DFT results

With PBEsol, we obtain for orthorhombic GaAlPSb (space group Pmm2) a volume of 24.3 Å³/atom.